Calculated properties

crystal  system  theory  remark  E_seg, energy with the dopant at the segregated site minus that with it at the film center [eV per Zn]
free-standing (001) slab of polar orthorhombic (Pca21) ZrO₂ with 6 cation layers  polar along c, 1×2 in-plane supercell, 2 ion pairs adsorbed (OH⁻ on the positive side, H⁺ on the negative side), 1 substitutional zinc on zirconium sites and 1 oxygen vacancy per 53 Å² supercell, dopants in the cation plane nearest the positive polar surface  LDA on r²SCAN+rVV10 geometries  the same calculation in r2SCAN+rVV10 missed its lab check; the doped film is only metastable; the doped film is only metastable with the dopants in the middle; includes a rearrangement of a face with the dopants in the middle  -0.351